crystal  symmetry  functional  result  experiment
Y₂Hg₉Ge₄F₂₄  P3̄, no. 147  r²SCAN+D4  D_calc 7.05 g/cm³; signed distance to the hull of all other phases (positive above) 35 meV atom⁻¹; total density of states (TDOS) at E_F 0.05 per eV per atom  -
Ti₂H₃Se  P3̄m1, no. 164  r2SCAN  D_calc 4.53 g/cm³; signed distance to the hull of all other phases (positive above) 23 meV atom⁻¹; cohesive energy per atom 3.87 eV per atom; total density of states (TDOS) at E_F 0.24 per eV per atom  -
RbInSn₃Ge₂  Cmc2₁, no. 36  r2SCAN  D_calc 5.50 g/cm³; signed distance to the hull of all other phases (positive above) 39 meV atom⁻¹; cohesive energy per atom 3.10 eV per atom  -
Hf₂V₂WO₁₂  Pbcn, no. 60  r2SCAN  D_calc 4.67 g/cm³; signed distance to the hull of all other phases (positive above) 5 meV atom⁻¹; cohesive energy per atom 6.70 eV per atom  -
TlBaLaSc₂Se₂S₄  Cc, no. 9  r2SCAN  D_calc 5.04 g/cm³; signed distance to the hull of all other phases (positive above) 51 meV atom⁻¹; cohesive energy per atom 5.03 eV per atom  -
B₃ON₂F  Cm, no. 8  r²SCAN+rVV10  D_calc 2.31 g/cm³; signed distance to the hull of all other phases (positive above) 53 meV atom⁻¹; cohesive energy per atom 6.55 eV per atom  -
La₂Ti₂O₇  P2₁, no. 4  r2SCAN  D_calc 5.76 g/cm³; signed distance to the hull of all other phases (positive above) -27 meV atom⁻¹; cohesive energy per atom 7.01 eV per atom  density = 5.6 g/cm³
Ba₈Bi₁₀O₂₇  R3̄, no. 148  r2SCAN  D_calc 8.02 g/cm³; signed distance to the hull of all other phases (positive above) 78 meV atom⁻¹; cohesive energy per atom 4.41 eV per atom; total density of states (TDOS) at E_F 0.06 per eV per atom  -
Hf₂B₂As  R3̄m, no. 166  vdW-DF3-opt2  D_calc 11.24 g/cm³; signed distance to the hull of all other phases (positive above) 196 meV atom⁻¹; total density of states (TDOS) at E_F 0.25 per eV per atom  -
HoCr6Ge4  C2  r2SCAN  D_calc 7.25 g/cm³; total density of states (TDOS) at E_F 0.384 per eV per atom  -
In₆Te₅  R3̄m, no. 166  r²SCAN+rVV10  D_calc 6.30 g/cm³; signed distance to the hull of all other phases (positive above) 67 meV atom⁻¹; cohesive energy per atom 2.91 eV per atom; total density of states (TDOS) at E_F 0.36 per eV per atom  -
YZr₂Pt₂CuSb₄  Cc, no. 9  r2SCAN  D_calc 9.44 g/cm³; cohesive energy per atom 4.95 eV per atom  -
In2Sb4Te  R-3m  r2SCAN  D_calc 6.51 g/cm³; signed distance to the hull of all other phases (positive above) 82 meV atom⁻¹; total density of states (TDOS) at E_F 0.21 per eV per atom  -
NpB₁₂  Fm3̄m, no. 225  r2SCAN  D_calc 5.81 g/cm³; signed distance to the hull of all other phases (positive above) -11 meV atom⁻¹; cohesive energy per atom 6.31 eV per atom; total density of states (TDOS) at E_F 0.28 per eV per atom  -
BaLa₂Sc₂Ru₂As₂O₅  I4/mmm, no. 139  r2SCAN  D_calc 6.94 g/cm³; signed distance to the hull of all other phases (positive above) 36 meV atom⁻¹; cohesive energy per atom 6.25 eV per atom; total density of states (TDOS) at E_F 0.31 per eV per atom  -
2H-NbS₂  -  r²SCAN+rVV10  D_calc 4.45 g/cm³; signed distance to the hull of all other phases (positive above) -4 meV atom⁻¹; cohesive energy per atom 5.51 eV per atom  density = 4.41 g/cm³ (hexagonal); NbS2 (phase not stated): cohesive energy = 5.68 eV per atom